Computed values

butanal adsorbed on bare Mo(110), associative (non-dissociative) adsorption at 0.89 nm⁻² by rev-vdW-DF2 -> closest bonding distance of adsorbate O to surface Mo 2.10 Å
gaseous Au(PF3), name: (trifluorophosphine)gold by binary-encounter-Bethe (BEB) theory on Hartree-Fock orbitals with an ωB97M-V threshold (remark: not checked against measurements; Hartree-Fock's electronic state may differ from DFT's) -> maximum total EI cross section 10.5 Å², energy of the electron-impact ionisation cross-section maximum 94 eV
amorphous indium gallium zinc oxide with an atomic ratio of In:Ga:Zn = 1:3:6, O atom (bonded to 1 In and 2 Zn; 3.63 Å from the defect) at an O vacancy holding one H (charge +1; as H on metal; the missing O was bonded to 2 In, 1 Ga and 1 Zn; nearest metals In at 1.8 Å, Zn at 2.2 Å, Ga at 2.2 Å, In at 2.5 Å and Zn at 3.4 Å) by LAK on r2SCAN geometries (remark: such values missed their lab check; a learned potential made the glass; includes a lasting rearrangement of the glass) -> ¹⁷O quadrupolar coupling constant C_Q 4.22 MHz
missing oxygen atom in amorphous In-Zn oxide with an In-to-Zn atomic ratio of 2:1, S6 (168-atom structural model) by HSE06 + transition-state theory with r2SCAN prefactors (remark: a learned potential made the glass; not checked against measurements) -> activation energy of the defect's diffusivity at charge +2, 100 to 400 °C 0.90 eV, lg(D$_0$ / cm² s⁻¹), charge state +2, Arrhenius fit over 100–400 °C -1.6